Computed values

Q: What does r2SCAN+rVV10 give for a (20-1)-oriented surface of La3Pd4In7 intermetallic (space group C2/m, monoclinic)?
A: The work function is 3.99 eV.

Q: What does DFT (r2SCAN) give for the (111) surface of Sc5Se2 (space group C2/c)?
A: The surface energy is 1.06 J/m2.

Task: estimate the DFT (r2SCAN) result for CaGdTh(PO4)3 (space group P1, triclinic).
Answer: shear modulus 59 GPa and Young's modulus 152 GPa

Task: estimate the r2SCANh result for PbMg40Zn7N32 (space group Imm2).
Answer: net moment 0.00 μB/atom

Task: estimate the DFT (r2SCAN) result for YRu (space group Pm-3m) (no spin).
Answer: density 8.09 g/cm³, cohesive energy 5.50 eV/atom and states at Fermi level 0.602 per eV per atom

Q: What does DFT (r2SCAN) give for Ta2Ge (space group I4/mcm)?
A: The density is 14.37 g/cm³, the energy above competing phases is 59 meV/atom, the cohesive energy is 6.93 eV/atom and the states at Fermi level is 0.59 per eV per atom.

Q: What does r2SCAN+rVV10 give for Ag8Cd4FeSn3Se12S4 (space group Cm, monoclinic)?
A: The volume is 26.0 Å³/atom.

Q: What does DFT (r2SCAN) give for a (211)-oriented surface of ZnTe (zinc telluride)?
A: The surface energy is 0.48 J/m2.
As measured, ZnTe (F-43m) has a surface energy of 0.56 J/m² ((110) face, fracture energy, fracture experiments).

Task: estimate the r2SCAN+rVV10 result for Er2RhGa3 (space group Cm).
Answer: shear modulus 47 GPa and Young's modulus 122 GPa

Q: What does r2SCAN+rVV10 give for ScTi2Sn intermetallic (space group Cmcm, orthorhombic) (spin-unpolarized)?
A: The density is 5.60 g/cm³, the cohesive energy is 4.73 eV/atom and the states at Fermi level is 0.921 per eV per atom.

Task: estimate the DFT (r2SCAN) result for a (010)-oriented Zn16Be16Te31Se surface (space group Imm2, orthorhombic).
Answer: surface energy 0.36 J/m2

Task: estimate the r2SCAN+rVV10, against HSE06's band edges result for interstitial Co in Bi2GeS4 (space group R-3m).
Answer: defect's deepest level, from the nearer band edge 0.54 eV